RbH(100) (Fm-3m)/SrTiO$_{3}$(100) (Pm-3m) stack by r2SCAN+rVV10 -> ideal work of separation 1.10 J m⁻², closest atomic contact across the interface 1.90 Å, potential step due to the interface dipole -2.76 eV
Au(110) (Fm-3m)/InGaP$_{2}$(100) (P-4m2) [zincblende (110)] stack by r2SCAN+rVV10 (remark: this method failed a lab check: work of separation) -> ideal work of separation 1.63 J m⁻²
Im-3m Na(110) on I4/mmm Gd2BiO2(001), fit 2 by r2SCAN+rVV10 -> ideal work of separation 1.45 J m⁻², closest atomic contact across the interface 3.03 Å, junction contact potential -1.97 eV
Fd-3m Lu2Ti2O7(100) on Fm-3m SnTe(100) by r2SCAN+rVV10 -> ideal work of separation 0.713 J m⁻², closest atomic contact across the interface 2.07 Å, potential step due to the interface dipole 0.896 eV
Pnna GeAsSe(001) on P63mc ZnO(10-10) by r2SCAN+rVV10 -> ideal work of separation 0.459 J m⁻², closest atomic contact across the interface 2.70 Å, potential step due to the interface dipole -0.612 eV
SrHg(110) (Pm-3m)/ZrGeTe$_{4}$(010) (Cmc2$_{1}$) stack by r2SCAN+rVV10 (remark: this method failed a lab check: work of separation) -> ideal work of separation 1.28 J m⁻²
KMgH$_{3}$(110) (Pm-3m)/AgAlSe$_{2}$(101) (I-42d) stack by r2SCAN+rVV10 -> ideal work of separation 0.807 J m⁻², closest atomic contact across the interface 1.68 Å, potential step due to the interface dipole -1.59 eV
P63/mmc MoS2(0001) on Fm-3m CsF(100) by r2SCAN+rVV10 -> ideal work of separation 0.219 J m⁻², closest atomic contact across the interface 3.66 Å, potential step due to the interface dipole 0.0646 eV
Ca(110) (Fm-3m)/BeTe(110) (F-43m) stack by r2SCAN+rVV10 (remark: this method failed a lab check: work of separation) -> ideal work of separation 1.24 J m⁻²
Pt$_{2}$Si(100) (I4/mmm)/CaMg$_{2}$Sb$_{2}$(0001) (P-3m1) stack, coincidence cell 2 by r2SCAN+rVV10 (remark: this method failed a lab check: work of separation) -> ideal work of separation 1.69 J m⁻²
R-3m B(01-12) on F-43m LiZnN(110), fit 2 by r2SCAN+rVV10 -> ideal work of separation 2.81 J m⁻², closest atomic contact across the interface 1.47 Å, potential step due to the interface dipole 2.02 eV
TaC(100) (Fm-3m)/Rb$_{2}$O(111) (Fm-3m) stack, coincidence cell 3 by r2SCAN+rVV10 (remark: this method failed a lab check: work of separation) -> ideal work of separation 0.410 J m⁻²
Fm-3m Ag(100) on I-43m Ca4Al6O13(100) by r2SCAN+rVV10 (remark: this method failed a lab check: work of separation) -> ideal work of separation 0.592 J m⁻²
ZrTe$_{3}$(001) (P2$_{1}$/m)/Ca$_{2}$V$_{2}$O$_{7}$(001) (P-1) stack by r2SCAN+rVV10 (remark: this method failed a lab check: work of separation) -> ideal work of separation 0.342 J m⁻²
ZrTe$_{2}$(0001) (P-3m1)/Cs$_{2}$ZrCl$_{6}$(110) (Fm-3m) stack by r2SCAN+rVV10 (remark: this method failed a lab check: work of separation) -> ideal work of separation 0.141 J m⁻²
TaSb$_{2}$(001) (C2/m)/Pt$_{2}$Si(101) (I4/mmm) stack by r2SCAN+rVV10 -> ideal work of separation 3.01 J m⁻², closest atomic contact across the interface 2.58 Å, junction contact potential -1.28 eV